Simulation summary

a hydrogen-like model (on r²SCAN+rVV10's band mass) gives a chlorine dopant on a selenium site (Cl_Se) in zincblende MgSe (remark: a hydrogen-like estimate) a donor ionisation energy EC − ED calculated with DD-RSH-CAM of 0.07 eV and a depth of the deepest CTL from the closest band edge (DD-RSH-CAM functional) of 0.07 eV.
DFT-r2SCAN predicts that a neutral missing zinc atom (v_Zn) in monoclinic Cd2ZnTe3 (space group Cc, no. 9) has a change in total cell magnetization due to one vacancy of 0.00 μB.
r²SCAN+rVV10 gives rhombohedral ZnSn(BO3)2 (space group R-3, no. 148) a formation energy from the elements of -2.25 eV/atom.
r²SCAN+rVV10 predicts that In2GeS (space group I-42d) has a formation energy from the elements of -0.33 eV/atom.